HSE06 hybrid DFT run on AgGa3As2Se2 in P-4m2, In substituting for Ga (next to 2 As and 2 Se), 1 in 12 finished: calculated largest gap near EF = 0.927 eV, calculated energy gap between occupied and unoccupied states = 0.927 eV
r²SCAN+SOC run on La2Rh2Pd in #71, (100)-oriented surface, 6.9 Å film finished: WF = 3.11 eV
WC run on Cu5Hg2Ga in Fmmm finished: average DOS within approximately ±0.4 eV of the Fermi level = 0.236 states/eV per atom
DFT (PBEsol) run on V6RhGa in #200, neutral vanadium-site vacancy (v_{V}), 32-atom cell finished: average DOS within approximately ±0.4 eV of the Fermi level = 1.080 states/eV per atom